When Ag2NiF4(100) in P21/c (slab: large) is calculated with the study of adsorption in HSE06+D4 (starting from r²SCAN's structures), the adsorption energy of CO by HSE06+D4 is -0.73 eV. When ordered CuIn0.5Ga0.5Te2(110) in I-4 is calculated with the study of adsorption in HSE06+D4 (starting from r²SCAN's structures), the adsorption energy of CO by HSE06+D4 is -0.54 eV. We ran the study of adsorption in HSE06+D4 (starting from r²SCAN's structures) on La2MgCrO6(021) in P-1 and found that its adsorption energy of CO by HSE06+D4 is -1.01 eV. We ran the study of adsorption in HSE06+D4 (starting from r²SCAN+rVV10's structures) on MnCN2(01-12) in R-3m and found that its adsorption energy of CO by HSE06+D4 is -0.30 eV.